Calculated properties

C-type vanadium(III) metaphosphate
functional: r2SCAN+U
electron DOS effective mass: 7.6 m_e
effective DOS Nc (T = 300 K): 5.2e+20 cm⁻³
ΔE to next CB (same spin): 0.00 eV
exchange splitting between the conduction band minima of the two spin channels: 1.24 eV
mh*: 12 m_e
hole DOS mass mdh: 5.2 m_e

Zr₂MgF₁₀ (space group C2/c)
functional: r²SCAN
calculated density: 3.82 g/cm³

BaSr6Au3 (space group P21/m)
functional: r²SCAN
average Bader charge of Ba: 0.54 e
average Bader charge of Sr: 1.01 e
average Bader charge of Au: -2.19 e

MoRh2Pt (space group Amm2)
functional: r²SCAN
average imaginary part of the interband relative permittivity (800–2500 nm): 58

InPt₆Ge (space group P4/mmm)
functional: r²SCAN
N(EF) including spin-orbit coupling: 0.43 per eV per atom

SrNiGe (space group Pnma)
functional: r²SCAN
energy width ΔE of the hyperbolic window: 0.00 eV
average imaginary part of the interband relative permittivity (800–2500 nm): 33

C24H32Cl2N8O2Pt (space group P-1)
functional: r2SCAN+rVV10
me* at 15° from b: 2.0 m_e
me* (20° from [111]): 4.3 m_e
me* along [10−1]: 14 m_e

SnNpCl₅ (space group P2₁/m)
functional: r2SCAN+rVV10
energy above the convex hull: 86 meV/atom
crystal binding energy relative to isolated atoms: 4.02 eV atom⁻¹
calculated density: 4.56 g/cm³
SOC-corrected formation energy: -1.846 eV atom⁻¹

Ir₂Ni₅Co₂ (space group P-1)
functional: r²SCAN
(ρλ)_max (worst transport axis): 11.2 ×10⁻¹⁶ Ω m²
spin polarisation of the current: 29 %

PdPaP₂ (space group I4/mmm)
functional: r²SCAN
imaginary part of the interband dielectric function at 3 eV: 14
imaginary part of the interband dielectric function at 5 eV: 11

ZnIr₂Ru (space group P4/mmm)
functional: r²SCAN
Ru 4d partial density of states at the Fermi level per eV per Ru atom: 1.03
Ir 5d partial density of states at the Fermi level per eV per Ir atom: 0.60
Zn 3d partial density of states at the Fermi level per eV per Zn atom: 0.019

SnZnIrCa (space group Cmc2₁)
functional: r²SCAN
N(EF) including spin-orbit coupling: 0.44 per eV per atom